We ran rev-vdW-DF2 on the reaction Ta(CH3C(CH2)CH3)(CH3)3Cl* → Ta(CH3)3Cl* + CH3C(CH2)CH3* on Al-terminated Al3Ta(110) (remark: this method missed its lab check) and found that its E_TS − E_IS, with the adsorbed reactant as initial state is 0.30 eV.